Simulation summary

Formula & Space group & Theory & Result \\
\hline
Ga$_3$Y$_2$Ge$_2$ & C2/m, monoclinic & r²SCAN & Bader volume averaged over Y sites 16.1 Å³; Bader volume averaged over Ga sites 20.1 Å³; Bader volume averaged over Ge sites 23.9 Å³ \\
CoPd3O6 & Cmmm & r2SCAN+U & maximum sphere-projected spin moment 2.64 μ_B \\
CuMoHf & P4/nmm, tetragonal & r²SCAN & shortest Cu–Cu bond length 2.60 angstrom; shortest Mo–Mo bond length 2.73 angstrom; shortest Hf–Cu bond length 2.75 angstrom \\
Sn$_2$AlY$_2$ & Immm, orthorhombic & r²SCAN & plasma energy 4.30 eV; Fermi-surface rms average of v$_F$ 6.07 ×10⁵ m/s; ρ$_0$ × λ 17.1 ×10⁻¹⁶ Ω m²; lowest free-carrier plasma energy 3.05 eV; maximum plasma frequency 5.35 eV; best-axis ρλ 12.6 ×10⁻¹⁶ Ω m² \\
NbBr3F6 & P-1 & r2SCAN+rVV10 shifted to the HSE06 gap & long-wavelength refractive index 1.79; electronic dielectric constant 3.22; refractive index at 589 nm 1.85; static electronic birefringence 0.482; optical birefringence at 589 nm 0.569; reciprocal dispersive power 17 \\
Bi$_2$O$_2$S & I4/mmm, tetragonal & r2SCAN shifted to the HSE06 gap + SOC & long-wavelength refractive index 3.19; electronic dielectric constant 10.2; refractive index at 589 nm 4.04; static electronic birefringence 0.311; optical birefringence at 589 nm 0.855; lowest photon energy with direct absorption coefficient α$_{dir}$ ≥ 1 μm⁻¹ 2.04 eV \\
UKRb$_2$F$_6$ & P2$_1$/c, monoclinic & r2SCAN+U & absolute value of the spin moment μ$_S$ at the U site (SOC included) 2.38 μ_B; total spin magnetic moment with spin-orbit coupling 2.90 μB per formula unit \\
Tl2ZnSnF6 & R-3 & r²SCAN & 6s orbital population per Tl atom (occupied states) 1.9; mean energy of the filled thallium 6s states measured from the valence band edge -3.63 eV; 6p orbital population per Tl atom (occupied states) 0.5; mean energy of the filled thallium 6p states measured from the valence band edge -4.33 eV; 3d orbital population per Zn atom (occupied states) 10; mean energy of the filled zinc 3d states measured from the valence band edge -4.64 eV \\